Simulation summary

## reaction SiBr* → Br* + Si* on Si-terminated TiSi(210) (axes b < c < a)
rev-vdW-DF2 results
d(Si–Br) at the transition state for the bond being cleaved: 2.83 Å
magnitude of the TS imaginary frequency with the slab atoms held fixed: 21 cm^-1
Q_ads^TS (Bader, net): -0.69 e
zero-point energy correction to the forward activation energy: -0.01 eV

## rearranged form of amorphous Si3N4 with F and NH, after replacing 3.4 N per nm² by 3 F each, surface unit cell of 1.16 nm²
r2SCAN+rVV10 results
remark: a rebuilt layer, which a real surface needn't reach; from a provisional projection; one patch of a glass that a learned potential made
mean ICOHP of the intact Si–N back bonds before modification, for surface Si bonded to 1 F of the added atoms: -8.03 eV
mean ICOHP of the intact Si–N back bonds after modification, for surface Si bonded to 1 added F: -7.90 eV

## gas-phase dissociative ionization e⁻ + nBu → nPr + CH2⁺ + 2 e⁻, parent molecule: butyl radical
CCSD(T)//ωB97X-D3(BJ) results
remark: not checked against measurements
E_th (thermochemical, 0 K): 14.50 eV

## hafnia, lattice O atom given an initial recoil energy, monoclinic baddeleyite structure, axes a < b < c, β = 99°, bonded to 3 Hf, 192-atom cell at 0 K, kicked along [0.79 -1 0.68], 33° from pointing at a bonded neighbour, on a line that passes 1.0 Å from the O atom 2.6 Å ahead
r2SCAN molecular dynamics results
maximum kinetic energy of any atom other than the PKA at a recoil energy of 11.9 eV: 0.8 eV
maximum kinetic energy of any atom other than the PKA at a recoil energy of 14.3 eV: 1.0 eV
maximum kinetic energy of any atom other than the PKA at a recoil energy of 17.2 eV: 1.3 eV
maximum kinetic energy of any atom other than the PKA at a recoil energy of 20.6 eV: 1.7 eV
maximum kinetic energy of any atom other than the PKA at a recoil energy of 24.8 eV: 2.0 eV
maximum kinetic energy of any atom other than the PKA at a recoil energy of 27.1 eV: 2.2 eV

## reaction Co(tmeda)Cl2* → Co(CH3N(CH2)CH2CH2N(CH3)CH3)Cl2* + H* on Al/Co-terminated CoAl(110), tmeda: tetramethylethylenediamine
RPBE//rev-vdW-DF2 results
TS energy vs. gas-phase reactant: 1.13 eV

## clean (010) face of orthorhombic NiSi (Pnma, shortest axis b), surface Si atom (bonded to 4 Ni and Si, and to O of the adsorbate; level with the adsorbate-free surface's top heavy atom) beside intact adsorbed W(CO)6, adsorption density 0.89 nm⁻²
RPBE ΔSCF on r2SCAN+rVV10 geometries results
remark: its lab check passed, but had no case like this; the thin slab distorts; the surface is metastable, as it has a lower form; a bond of the surface opens
Si 2p3/2 binding energy (referenced to the Fermi level, calibrated to one measured line): 99.98 eV
ΔBE(Si 2p3/2) vs. the substrate peak: 0.30 eV

## gaseous AsCl2(OtBu), name: (tert-butoxy)dichloroarsine
ωB97M-V without VV10//ωB97X-D3(BJ) results
remark: not checked against measurements
static isotropic electronic polarizability α_iso: 16.8 Å^3

## Hf₀.₅Zr₀.₅O₂ in the antipolar orthorhombic phase, space group Pbca (No. 61), epitaxial constraint: polar phase (111), biaxial strain +2%, orientation of lowest energy for this phase, 1 SQS, Hf₁₆Zr₁₆O₆₄
DFT-LDA results
remark: not checked against measurements
minimum pseudocubic lattice parameter: 5.022 Å
intermediate pseudocubic lattice parameter: 5.052 Å
longest pseudocubic lattice constant: 5.236 Å

## rhenium atom replacing molybdenum next to a missing sulfur atom in a free-standing 2H-MoS₂ monolayer
HSE06 hybrid DFT results
remark: a hybrid suits the metal reservoir poorly; a lower bound, as the guest's own compounds aren't counted; not checked against measurements
defect formation energy in the neutral charge state, Mo-rich limit, hcp Re reference: 2.39 eV
defect formation energy in the neutral charge state, S-rich limit, hcp Re reference: 0.93 eV

## elementary step SiHI₂* → SiHI* + I* on the Ru/Si-terminated (110) surface of RuSi in the CsCl structure type
RPBE//rev-vdW-DF2 results
barrier height from the adsorbed reactant to the transition state: 0.40 eV

## IGZO (P2/m, no. 10), Al(Ga)-V(Ga) associate, Ga and Zn ordered in rows, charge -2, spin 1/2, about Cs symmetry, nucleus: Al with 5 O at 1.81 to 1.91 Å, part of the defect, 1.83 Å from the atom with the most spin
HSE06 hybrid DFT results
remark: the isotropic part lacks core polarization
smallest-magnitude principal component of A(²⁷Al): -26.3 MHz
intermediate-magnitude principal component of A(²⁷Al): -29.0 MHz
²⁷Al principal hyperfine constant A_ii (largest in magnitude): -29.0 MHz

## the aqueous cleavage of the B-O bond of [B(OH)3-OSiH3]⁻ (a cluster model of borosilicate glass) by water, 3 further explicit waters, in pure water, dissociative path
PBE0-D3(BJ)/SMD//B3LYP-D4 results
remark: this method missed its lab check; the change with temperature is unreliable
log10 of the reaction rate per bond in 1/s from the Eyring equation for pure water at 80 °C: 6.4
log10 of the reaction rate per bond in 1/s from the Eyring equation for pure water at 160 °C: 6.2

## free-standing single layer of 1T-HfSe₂ with one adsorbed hafnium atom
HSE06 hybrid DFT results
remark: such values missed their lab check
(0/-) thermodynamic transition level above the valence band edge: 1.22 eV
(0/-) thermodynamic transition level below the conduction band edge: 0.15 eV
charge-state transition energy E(0/-1) on the absolute vacuum scale: -4.92 eV

## polar o-HfO₂ co-doped on the cation sublattice with Lu (6.25%) and Ta (6.25%), σ = 0, one Hf₂₈Lu₂Ta₂O₆₄ SQS supercell, coherent polarization reversal with polar/spacer layer exchange
r2SCAN+rVV10 results
remark: another path to the same state is lower
cell volume per cation at the saddle point: 35.28 Å^3
calculated band gap (at the transition state): 4.6 eV

## TiN(001)/a-HfO₂/TiN(001) stack with 5.2 extra O atoms per nm², Ti atom (bonded to 2 O at 1.91 to 1.94 Å and 5 N at 2.11 to 2.62 Å; 0.4 Å outside the electrode's outer plane) in a stack
PBEsol ΔSCF on r2SCAN geometries results
remark: atoms' shifts narrowly missed their lab check; one small model of the interface; the stack has a lower, rebuilt form
Ti 2p3/2 binding energy relative to the Fermi level, calibrated to one measured line: 456.47 eV
Ti 2p chemical shift from the mean binding energy in the electrode interior: 0.97 eV
initial-state (IS) term of the Ti 2p core-level shift (CLS) with the mean line inside the electrode set to zero: 0.73 eV
final-state (screening) contribution to the Ti 2p binding-energy shift, referenced to the electrode-interior average: 0.24 eV

## niobium trialuminide (I4/mmm, no. 139), V(Al) center, D0_22 structure
DFT (PBEsol) results
remark: the same calculation in r2SCAN missed its lab check on diffusion in compounds
effective E_f of the defect in stoichiometric material at 300 °C: 1.98 eV

## the aqueous equilibrium [Si(C2H3O2)(OH)4]⁻ ⇌ [SiO2(C2H3O2)(OH)]²⁻ + H2O + H⁺, ligand, in any protonation state: acetate
r2SCAN-D4/SMD//B3LYP-D4 with 12 explicit outer waters results
remark: the same calculation in ωB97M-V/SMD missed its lab check; the method's mean absolute error on like measurements is 2.6 log units
−log₁₀ K_a (T = 25 °C): 7.7

## gaseous GeEt3Cl, name: chlorotriethylgermane
ωB97M-V//ωB97X-D3(BJ) results
energy of the optimised cation relative to the vertically ionised molecule: -0.82 eV

## gaseous NH2Br⁻, doublet, in loosely held pieces, anion of: bromoamine
ωB97X-D3(BJ) results
harmonic wavenumber of normal mode 1 of 6 in order of increasing frequency: 131 cm^-1
harmonic wavenumber of normal mode 2 of 6 in order of increasing frequency: 216 cm^-1
harmonic wavenumber of normal mode 3 of 6 in order of increasing frequency: 413 cm^-1
harmonic wavenumber of normal mode 4 of 6 in order of increasing frequency: 1572 cm^-1
harmonic wavenumber of normal mode 5 of 6 in order of increasing frequency: 3309 cm^-1
harmonic wavenumber of normal mode 6 of 6 in order of increasing frequency: 3445 cm^-1

## amorphous sp²-bonded BN, reaction B-N + HF → B-F + H-N of one molecule with one B-N bond, at one 1.42 Å bond picked as typical, with the attacked B bonded to 3 N, and the leaving N to 3 B at angles of 102° and 115° to the bond, in the product
r2SCAN+rVV10 results
remark: the glass is a bond-switching model; the molecule splits at another bond first; the attacked bond doesn't fully break
Bader atomic charge Q of the attacked boron centre: 2.36 e
QTAIM charge of the leaving N atom: -1.98 e
Bader charge of the molecule-derived F: -0.86 e
net atomic charge of the transferred H from Bader analysis: 0.44 e

## O dangling bond (backed by one Si) near the interface of SiO2 on the polar faces of 4H-SiC, 3.3 Å into the amorphous SiO2 from interface 1, the Si face, (0001), of 4H-SiC against SiO2, Fermi level at the VBM of 4H-SiC, against H2 molecules
HISS results
remark: one site in one model; not checked against measurements
defect formation energy from the H-passivated site, charge state 0: 3.32 eV
defect formation energy from the H-passivated site, charge state -1: 4.85 eV

## a-In-Ga-O (cation ratio In:Ga = 1:2), In atom (neighbours O at 2.08, 2.09, 2.14, 2.17, 2.21 and 2.34 Å; nearest metal Ga at 2.85 Å; 5.03 Å from the defect) at an O vacancy (charge +1; the missing O was bonded to 1 In and 3 Ga; nearest metals Ga at 1.8 Å, Ga at 1.8 Å, Ga at 2.3 Å, In at 2.8 Å and Ga at 3.1 Å)
r2SCAN meta-GGA results
remark: not checked against measurements; a learned potential made the glass; this method's Ga and In couplings were 30 to 70% too small in two measured radicals; the isotropic part lacks core polarization; this form is never the stable one in HSE06
isotropic hyperfine interaction with the indium-115 nucleus: 120 MHz
smallest-magnitude eigenvalue of the In-115 hyperfine matrix: 118 MHz
principal ¹¹⁵In hyperfine coupling constant of intermediate magnitude: 118 MHz
¹¹⁵In hyperfine interaction along the principal axis of strongest coupling: 124 MHz

## amorphous In-Ga-Zn oxide (In:Ga:Zn = 1:4:1), O atom (bonded to 2 Ga and 1 Zn; 3.13 Å from the defect) at an O vacancy holding one H (charge +1; as H on metal; the missing O was bonded to 1 In and 2 Ga; nearest metals Ga at 1.7 Å, Ga at 1.9 Å, In at 2.2 Å, Ga at 3.4 Å and In at 3.4 Å)
r2SCAN meta-GGA results
remark: not checked against measurements; a learned potential made the glass; without the cell's charged background, about 0.2 eV higher per unit of positive charge; with the core hole its sign may differ
initial-state chemical shift of the O 1s binding energy from its mean in the defect-free film: 0.16 eV
initial-state O 1s core-level binding energy shift relative to the same atom in the defect-free structure: 0.00 eV

## O(2×1)/Mo(110) with threefold-hollow adsorption at θ_O = 0.5, Si atom (bonded to H and 3 C) of intact adsorbed SiHMe3, adsorption density 0.89 nm⁻²
r2SCAN+rVV10 results
remark: at best metastable, as a reacted form is lower
bonded Si–H distance: 1.59 Å
Si-C bond length (min): 1.85 Å
length of the longest silicon–carbon bond: 1.86 Å
vertical distance above the highest heavy atom of the adsorbate-free surface: 2.2 Å

## the gas-phase reaction SiHMe(OEt)2 + H2O → SiH(OH)(OEt)2 + CH4
transition-state theory on CCSD(T)//PBE0-D3(BJ) results
remark: not checked against measurements; the barrier from the reactants' complex may be much higher
log10(k_obs/s⁻¹) under pseudo-first-order conditions, 100 Pa co-reactant, 200 °C: -18.1
log10(k_obs/s⁻¹) under pseudo-first-order conditions, 100 Pa co-reactant, 300 °C: -14.7
log10(k_obs/s⁻¹) under pseudo-first-order conditions, 100 Pa co-reactant, 400 °C: -12.3

## GaF₃···SiH₂Cl₂ precursor complex on the gas-phase silylation pathway to Ga(SiHCl₂)F₂ + HF, singlet spin state
PW6B95-D3(BJ)//ωB97X-D3(BJ) results
remark: not checked against measurements
298 K enthalpy referenced to the isolated reactants: -54.5 kJ mol⁻¹

## diamond cubic Si (Fd-3m), Se on Si's site next to Sn on Si's site, charge +2, atom: Si with 3 Si at 2.34 to 2.36 Å and 1 Se at 2.48 Å, 2.5 Å from the defect
r2SCAN ΔSCF results
remark: such values missed their lab check; one k-point can split like atoms by about 0.3 eV; the frozen core may make Si's shifts 10 to 20% too large
initial-state contribution to the Si 2p core-level shift relative to the perfect crystal: 1.48 eV

## dried amorphous SiO₂ substrate with exposed, strained silicon sites and 1.4 × 10¹⁴ free OH groups per cm², C atom (bonded to 3 H and Si; C-Si 1.85 Å) of intact adsorbed SiMe3(NHSiMe3), adsorption density 0.69 nm⁻²
HSE06 ΔSCF on r2SCAN+rVV10 geometries results
remark: not checked against measurements; one small patch, and a learned potential made the glass; the surface is metastable, as it has a lower form
core-level C 1s binding-energy shift (relative to C bonded to 3 H and Si in gaseous SiMe3(NHSiMe3)): 0.24 eV

## bare W(110) slab, (cyclopentadienyl)tris(dimethylamido)hafnium adsorbed on a full inhibitor layer of methanesulfonic acid (bound by MeSO3H → CH3SO3* + ½ H2; 6.1 per nm²), less one molecule per cell,, 1.48 nm² supercell, gas pressure 10 Pa
transition-state theory on rev-vdW-DF2//r2SCAN+rVV10 results
remark: not checked against measurements; with estimated vibrations
base-10 logarithm of the equilibrium fractional coverage of the intact adsorbate at 250 °C, without reactions: -9.3

## pair of neutral Rh and I atoms in vacuum, lowest-energy spin-unrestricted solution found
scalar-relativistic PBE0 results
remark: unlike r2SCAN's
net unpaired electron count at an internuclear distance of 0.5 Å: 2

## amorphous oxide with a metal composition of In:Ga:Zn = 1:3:2, Ga atom (neighbours O at 1.82, 1.82 and 1.86 Å; nearest metal Zn at 2.93 Å; 1.79 Å from the defect) at an O vacancy (charge +1; the missing O was bonded to 1 In and 2 Ga; nearest metals Ga at 1.8 Å, Ga at 1.9 Å, In at 2.7 Å, Zn at 3.4 Å and In at 3.5 Å)
LAK on r2SCAN geometries results
remark: a learned potential made the glass; this form is never the stable one in HSE06
l = 0 component of the spin population in the atom's PAW augmentation sphere: 0.042 electrons
n_p↑ − n_p↓ within the atomic PAW sphere: 0.066 electrons
d-orbital spin population in the atom's PAW sphere: 0.012 electrons

## TaI₃* + NH* formation from Ta(NH)I₃* on the (101̄1) plane of ε-TaN with a terminating N layer
harmonic transition-state theory on RPBE//rev-vdW-DF2 results
remark: only an estimate, as no saddle converged; a reactant or product has no intact minimum
base-10 logarithm of the per-site reverse rate constant in s⁻¹ at 300 °C and unit coverages: 6.2